DFT results

Within DFT (r2SCAN), AgBF5 (P4/n) is found to have a density of states within about 0.4 eV of the Fermi level of 0.107 states/eV per atom.
Within HSE03, Zn_{Mo} (site 1 of 2) in molybdenum mononitride (MoN) (P31c) (on 1 of 24 sublattice sites) is found to have a density of states within about 0.4 eV of the Fermi level of 0.299 states/eV per atom.
Within DFT (r2SCAN), Mg₄RhNi (I422) is found to have a density of states within about 0.4 eV of the Fermi level of 0.436 states/eV per atom.
Within hybrid DFT (HSE06), neutral Va_{Rh} (9-fold site) in Ce₄Rh₁₂Si (Im3̄m) (34-atom simulation cell) is found to have a density of states within about 0.4 eV of the Fermi level of 0.611 states/eV per atom.
Within OFR2, Nb2W2S7Te (P3m1) is found to have a density of states within about 0.4 eV of the Fermi level of 0.442 states/eV per atom.
SrIr2GaSn (Cmme) was studied in vdW-DF, where its density of states within about 0.4 eV of the Fermi level equals 0.435 states/eV per atom.
H_{N} in ε-tantalum(III) nitride (P6̄2m) (on 1 of 18 sublattice sites) was studied in DFT (PBEsol), where its density of states within about 0.4 eV of the Fermi level equals 0.179 states/eV per atom.
Ti_{Y} in YCu₂Zn₃ (P6/mmm) (on 1 of 6 sublattice sites) was studied in DFT (r2SCAN), where its density of states within about 0.4 eV of the Fermi level equals 0.451 states/eV per atom.
Within DFT (PBEsol), Sn_{Al} in chromium aluminium carbide (Cr₂AlC) (R3̄m) (on 1 of 7 sublattice sites) is found to have a density of states within about 0.4 eV of the Fermi level of 0.893 states/eV per atom, a net spin moment of the cell of 8.018 μB and a largest spin moment on one atom of 0.568 μB.
Neutral Va_{Sr} (12-fold site) in Sr₃Mg₂Au₄Ga₂ (P3̄m1) (33-atom simulation cell) was studied in r2SCAN+D3(BJ)+SOC, where its density of states within about 0.4 eV of the Fermi level equals 0.481 states/eV per atom.
Within DFT (PBEsol), Sn substituting for Ti (next to 6 N) in TiMoCN (P-3m1) (1 in 8) is found to have a density of states within about 0.4 eV of the Fermi level of 0.417 states/eV per atom.
Within SOGGA, a neutral As-on-Cu antisite (5-fold site) in Ba2AgCu3As4 (P-4m2) (30-atom cell) is found to have a density of states within about 0.4 eV of the Fermi level of 0.344 states/eV per atom.
Cd_{Al} in Ti₃Cu₄Al₂ (P3̄m1) (on 1 of 8 sublattice sites) was studied in DFT (PBEsol), where its density of states within about 0.4 eV of the Fermi level equals 0.619 states/eV per atom, its spin polarisation near the Fermi level equals 13.83 %, its net spin moment of the cell equals 4.659 μB and its largest spin moment on one atom equals 0.497 μB.
Within DFT (PBEsol), Au_{Rh} in NbRhAs₂ (Pnma) (on 1 of 8 sublattice sites) is found to have a density of states within about 0.4 eV of the Fermi level of 0.390 states/eV per atom.
A neutral Rh-on-Ti antisite in HfTiRh6 (P4/mmm) (32-atom cell) was studied in SOGGA11, where its density of states within about 0.4 eV of the Fermi level equals 0.905 states/eV per atom.
Within DFT (PBEsol), Co_{Cu} (site 1 of 2) in Cu₃BiS₄ (I4̄2m) (doped with 16.7% cobalt) is found to have a density of states within about 0.4 eV of the Fermi level of 0.573 states/eV per atom.
Within r2SCAN+SOC, Ge_{Ga} (site 1 of 5) in Ba₂CuGa₇ (Cmm2) (on 1 of 21 sublattice sites) (remark: doubtful) is found to have a density of states within about 0.4 eV of the Fermi level of 0.317 states/eV per atom.
Sr3Cu2O5 (Immm) was studied in DFT (PBEsol), where its density of states within about 0.4 eV of the Fermi level equals 0.193 states/eV per atom.
A15 V₃Al was studied in WC, where its density of states within about 0.4 eV of the Fermi level equals 1.498 states/eV per atom, its spin polarisation near the Fermi level equals -1.23 % and its largest spin moment on one atom equals 0.051 μB.
Within HSE12s, neutral Va_{Ni} in Rh₃NiB₂ (C2/m) (36-atom simulation cell) is found to have a density of states within about 0.4 eV of the Fermi level of 0.421 states/eV per atom.
MoPt₂Ag (P4/mmm) was studied in DFT (PBEsol), where its density of states within about 0.4 eV of the Fermi level equals 0.571 states/eV per atom.
Ta_{Mo} in IrMoO₅ (Amm2) (on 1 of 4 sublattice sites) was studied in DFT (PBEsol) (remark: doubtful: the average over energy may be far from the value at the Fermi level itself, and can even change the other way), where its density of states within about 0.4 eV of the Fermi level equals 0.271 states/eV per atom.
pašavaite (Pd₃Pb₂Te₂) was studied in DFT (r2SCAN), where its density of states within about 0.4 eV of the Fermi level equals 0.308 states/eV per atom.
ZrTiVSe₆ (Cm) was studied in HSE06+D3(BJ), where its density of states within about 0.4 eV of the Fermi level equals 0.215 states/eV per atom, its spin polarisation near the Fermi level equals 29.09 %, its largest spin moment on one atom equals 1.693 μB and its energy of mixing from Ti2VSe6 and Zr2VSe6 in the C2/m structure equals 11.40 meV/atom.
Within r2SCAN+rVV10, neutral Va_{Ti} (site 2 of 4) in WTi₈CrC₁₀ (C2/m) (40-atom simulation cell) is found to have a density of states within about 0.4 eV of the Fermi level of 0.280 states/eV per atom, a spin polarisation near the Fermi level of 11.21 %, a net spin moment of the cell of 3.608 μB and a largest spin moment on one atom of 2.029 μB.
Neutral Fe_{Ga} in Fe₆IrGa (R3̄m) (32-atom simulation cell) was studied in DFT (r2SCAN), where its density of states within about 0.4 eV of the Fermi level equals 0.448 states/eV per atom, its spin polarisation near the Fermi level equals -17.91 %, its net spin moment of the cell equals 71.12 μB and its largest spin moment on one atom equals 3.046 μB.
YbPt₃ (Pm3̄m) was studied in hybrid DFT (HSE06), where its density of states within about 0.4 eV of the Fermi level equals 2.889 states/eV per atom.
Within vdW-DF3-opt2, P substituting for Ge in LaYGeSe (R3m) (1 in 7) is found to have a density of states within about 0.4 eV of the Fermi level of 0.246 states/eV per atom.
Within DFT-LDA, Y₁₂Ni₆Sn (Im3̄) is found to have a density of states within about 0.4 eV of the Fermi level of 0.866 states/eV per atom.
CoPt₃Se₈ (R3̄m) was studied in hybrid DFT (HSE06), where its density of states within about 0.4 eV of the Fermi level equals 0.263 states/eV per atom.
Neutral Va_{Cu} (4-fold site) in Ca₃Cu₃Zn₈ (C2/m) (28-atom simulation cell) was studied in HSE12s, where its density of states within about 0.4 eV of the Fermi level equals 0.340 states/eV per atom.
Na_{Al} in NiAs-type aluminium arsenide (P6₃/mmc) (doped with 6.25% sodium) was studied in hybrid DFT (HSE06), where its density of states within about 0.4 eV of the Fermi level equals 0.280 states/eV per atom.